DFT results

Task: estimate the r2SCAN result for tetragonal AgGaGeO₄ [I-4] (remark: without LO-TO splitting).
Answer: ω_max(Γ) 846 cm⁻¹

Q: What does r²SCAN+rVV10 give for KErTe2 [R-3m] (remark: without LO-TO splitting)?
A: The ω_max(Γ) is 151 cm⁻¹.